reaction Cu(hfac)(cod)* → Cu(cyclo[CCH2CH2CHCHCH2CH2CH])(hfac)* + H* on Al/Cu-terminated θ-CuAl2(101), cod: 1,5-cyclooctadiene, hfac: hexafluoroacetylacetonate / optB88-vdW//rev-vdW-DF2 (remark: this method puts whole depositions too far uphill) / reaction energy (each species adsorbed separately) 0.11 eV